DFT results

CaAg2Ge2 (I4/mmm), +1% uniaxial strain along [110] by r2SCAN => lattice constant a 4.329 Å, lattice constant c 10.91 Å, density 6.518 g/cm³, mean distance to the nearest neighbour 2.671 Å, shortest distance from Ge to its first shell of neighbours 2.394 Å, longest distance from Ge to its first shell of neighbours 2.651 Å; vs measured: unstrained CaAg2Ge2 (ThCr2Si2 type, I4/mmm): a = 4.33, c = 10.93 Å